First-principles data

Zn2Al3GaO8 (No. 166)
functional: r2SCAN
remark: doubtful
hole mass (harmonic mean over directions): 0.912 m_e